Computed values

* a free-standing (100) film of 8 cation layers cut from tetragonal (P42/nmc) Hf0.5Zr0.5O2, indexed on a 3.6 × 3.6 × 5.2 Å cell, Hf and Zr in alternate planes, with 2 H2O taken up on each face per 37 Å² cell: r2SCAN+rVV10 (remark: this method missed its lab check; the bare film is only metastable) energy change from the bare film (per H2O taken up, negative if favorable) -1.889 eV